Calculated properties

Within DFT-PBEsol, Ni₂Cu (100) [I4/mmm, #139] (3.7 Å slab) (remark: doubtful) is found to have a density of states N(E) averaged over approximately EF ± 0.2 eV of 1.258 states/eV per atom.
Within DFT-r2SCAN, TaSi₃C₂Ge₂ (11-20) [P3m1, #156] (8.4 Å slab) (remark: doubtful: it includes the strain energy of another functional's geometry) is found to have a γ_surf of 0.7 J m⁻².
Within DFT (LDA), a neutral tin-on-silicon antisite defect in SnSiO₄ [P-42₁m, #113] (24-atom host supercell, chemical potentials taken from the elemental phases) (remark: doubtful: it includes the strain energy of another functional's geometry) is found to have a formation enthalpy of 4.1 eV.
Within DFT (LDA), the (11-20) surface of PtSTe [P3m1] (3.8 Å film) is found to have an electron affinity of 4.1 eV.
Within DFT-PBEsol, MoAlGe [P3₂12, #153] is found to have a unit-cell parameter a of 4.801 Å and a length of lattice vector c of 6.665 Å.
Within PET-OMat-S (machine-learned potential), a neutral bismuth-on-indium antisite defect (site 1 of 2) in BiIn₂GaO₆ [R3, #146] (30-atom host supercell, chemical potentials taken from the elemental phases) is found to have a formation enthalpy of 1.1 eV.
Within DFT-PBEsol, a neutral arsenic-site vacancy (site 2 of 3) in Al₂AsSb [P3m1, #156] (calculated in a cell of 48 atoms) is found to have an average outward breathing displacement of the defect's nearest neighbours of -0.417 Å and a largest displacement of a host atom of 1.118 Å.
Sn₂CGe [R3m, #160] was studied in DFT-PBEsol, where its lowest zone-center optical phonon frequency (negative if imaginary) equals 53.13 1/cm.